First-principles data

compound  space group  system  method  computed VBM–CBM gap [eV]
BaCaS2Se2Sr2  #10  -  PBEsol  1.95
BN3Zr4  #221  -  HSE06  0.00
Cs2SnHgI6  R-3  -  HSE06  0.00
Al3P2As  Pmn21  on the lattice of Ga3P2As  LDA  1.17